HSE06 predicts that a Si dangling bond (backed by two Si and one Ge, a centre of the Pb family) near the interface of SiO2 on fully strained Si0.5Ge0.5(001) (a_∥ = a_Si) (0.9 Å into the Si0.5Ge0.5 from interface 1, total charge +1, reaction: Si-H → bare Si + H in a nearby bond) (remark: one path at one site in one model; the products have a lower arrangement; this method missed its lab check) has an E_fin relative to the neutral passivated site and a separate hole at the Si0.5Ge0.5 VBM of 2.25 eV.